At the PBEsol level, ordered PbZr0.5Ti0.5O3 (space group P4mm) (under biaxial strain of +1.2% in the (110) plane) shows an orientationally averaged effective hole mass (harmonic average) of 0.524 m0, a strain energy of 2.160 meV/atom and a ⟨σ_∥⟩ (tension positive) of 2.397 GPa. At the PBE level, ScYAl2N4 (space group Pm) shows an orientationally averaged effective hole mass (harmonic average) of 1.447 m0.